Simulation summary

Na2Mg3Pb2 (R-3m) by DFT (r2SCAN) -> magnetic moment 0.0 Bohr magnetons per atom
Nb2Cu2B (Pm) by DFT (r2SCAN) -> magnetic moment 0.0 Bohr magnetons per atom
skutterudite cobalt triphosphide by DFT (r2SCAN) -> magnetic moment 0.0 Bohr magnetons per atom
TiGeMoO6 (C2/m) by r²SCAN+U -> magnetic moment 0.0 Bohr magnetons per atom
V2GaSn (P4/nmm) by DFT (r2SCAN) -> magnetic moment 0.0 Bohr magnetons per atom
Pt3GeSe5 (P-1) by r²SCAN+rVV10 -> magnetic moment 0.0 Bohr magnetons per atom
Zr2VSi (P-42_1m) by DFT (r2SCAN) -> magnetic moment 0.0 Bohr magnetons per atom
TiW2Ni (Pmma) by DFT (r2SCAN) -> magnetic moment 0.0 Bohr magnetons per atom
CaNiAu5As3 (I4mm) by DFT (r2SCAN) -> magnetic moment 0.0 Bohr magnetons per atom
LiMn2Si (Fm-3m) by DFT (r2SCAN) -> magnetic moment 0.0 Bohr magnetons per atom
Si2CO6 (Cmcm) by r²SCAN+rVV10 -> magnetic moment 0.0 Bohr magnetons per atom
Ba3YN3 (Pnma) by DFT (r2SCAN) -> magnetic moment 0.0 Bohr magnetons per atom
GeIrO3 (R-3) by DFT (r2SCAN) (remark: the magnetic order is undecided) -> magnetic moment 0.2 Bohr magnetons per atom
BiGaSe2 (R-3m) by r²SCAN+D4 -> magnetic moment 0.0 Bohr magnetons per atom
Mn7ScS8 (Fm-3m) by DFT (r2SCAN) (remark: the magnetic order is undecided) -> magnetic moment 0.0 Bohr magnetons per atom
Li5Nb6O18 (P1) by DFT (r2SCAN) (remark: the magnetic order is undecided) -> magnetic moment 0.0 Bohr magnetons per atom
AuGaSiO5 (P2_1/c) by r²SCAN+rVV10 -> magnetic moment 0.0 Bohr magnetons per atom
ScIrS3 (P-1) by DFT (r2SCAN) -> magnetic moment 0.0 Bohr magnetons per atom
SnSiO4 (P2) by r²SCAN+rVV10 -> magnetic moment 0.0 Bohr magnetons per atom
TiVN2 (P6_3/mmc) by DFT (r2SCAN) -> magnetic moment 0.0 Bohr magnetons per atom
CsEuMgF6 (Imma) by r²SCAN+rVV10 (remark: the magnetic order is undecided) -> magnetic moment 0.7 Bohr magnetons per atom
YSe2F (P2_1/c) by r²SCAN+rVV10 -> magnetic moment 0.0 Bohr magnetons per atom
Cr2GeB (P6_3/mmc) by DFT (r2SCAN) -> magnetic moment 0.0 Bohr magnetons per atom
GeW2O7 (P-1) by r²SCAN+U+rVV10 -> magnetic moment 0.0 Bohr magnetons per atom